BAs(110) on top of AlP(110) by r2SCAN+rVV10 -> work of separation 1.29 J/m², shortest distance across 2.02 Å, interface dipole 0.21 eV